DFT results

## extra Co atom in organosilicate low-k glass (SiCOH) with one methyl group bonded to each Si, charge state +1, averaged over the lowest-energy site in each cell
r²SCAN results
remark: the glass is a bond-switching model
Co Bader charge: 0.81 e
net magnetic moment (spin): 2 Bohr magnetons

## substitutional S on Sc sites at the Σ5 (210)[001] STGB in L1₂ Al3Sc, number of solute atoms per unit GB area = 0.89 nm⁻²
PBEsol + Landauer transport results
remark: the same calculation in r2SCAN missed its lab check on pure metals' clean boundaries; may not be converged
additional specific resistance due to the solute: 0.39 fΩ m²
RA product: 1.87 fΩ m²
electron reflection coefficient R (mean): 51.9 %
area-normalised Landauer conductance, G/A: 0.2783 ×10¹⁵ S/m²

## HfO2/SiO2 on Si0.75Ge0.25(001) strained to Si, Si atom (bonded to 1 O at 1.65 Å and 3 Si at 2.38 to 2.50 Å; 1.3 Å from the defect's centre; 0.4 Å into the Si0.75Ge0.25 from the Si0.75Ge0.25/SiO2 interface at the channel's upper face) at an O vacancy (charge 0; at the Si0.75Ge0.25/SiO2 interface at the channel's upper face) in a stack
HSE06 results
remark: one small model of the interface; the alloy is an ordered stand-in
q_Si (IAO, ground state): 0.56 e

## AlMe3 adsorbed on amorphous SiO2 with 4.1 Si-CH3 per nm², coverage 0.69 per nm², reacted: split into AlC2H6 (on O) and CH3 (on Si), 1 Al-C bond opened
RPBE-D3//r2SCAN+rVV10 results
remark: not checked against measurements; one small patch, and a learned potential made the glass; counts from the monomer, though the vapour can be largely dimers; other products may be lower
reactive adsorption energy from the gas (negative if exothermic): -2.05 eV

## aqueous half-reaction [Mn(NH3)4(H2O)2]³⁺ + e⁻ ⇌ [Mn(NH3)4(H2O)2]²⁺
r2SCAN-D4/SMD//B3LYP-D4 with no outer waters and a literature proton hydration energy results
remark: the same calculation in ωB97M-V/SMD missed its lab check; the method's mean absolute error on like measurements is 0.26 V
standard redox potential (vs. SHE): 0.62 V

## bare amorphous HfO2, reaction SiMe3(NMe2) → SiMe3* + NMe2* (SiMe3(NMe2) = (dimethylamino)trimethylsilane), 1.19 nm² cell, gas at 10 Pa
transition-state theory on optB88-vdW//r2SCAN+rVV10 results
remark: r2SCAN+rVV10 missed its lab check on sticking probabilities; a lower path may exist; one patch of a glass that a learned potential made
log10 of net reaction events per site per second at 150 °C, disregarding competing reactions: 0.9
log10 of net reaction events per site per second at 250 °C, disregarding competing reactions: 2.8
log10 of net reaction events per site per second at 350 °C, disregarding competing reactions: 2.6
log10 of net reaction events per site per second at 450 °C, disregarding competing reactions: 1.7

## Re grown pseudomorphically on clean WC(0001) with W termination, 3 ML coverage
r2SCAN+rVV10 results
work function: 4.87 eV
shortest distance between the first layer and substrate W atoms: 2.79 Å
mean Bader charge per first-layer atom: -0.28 e
magnitude of the Hirshfeld spin moment per top-layer atom: 0.00 Bohr magnetons
d-band center of the topmost atomic layer (EF = 0): -0.35 eV

## 3C-SiC (F-43m, #216), Ta substituting for Si, q = +1, without phonon-carrier scattering
HSE06 (partly with r2SCAN force constants) + T-matrix and Boltzmann transport results
remark: the same calculation in r2SCAN missed its lab check on dopants that give free carriers; the defect's scattering is probably a little low; rough, as it's largely extrapolated to long waves; from a small supercell, whose images affect the defect strongly
κL at 300 K with 1 × 10²¹ defects/cm³: 47.1 W/(m K)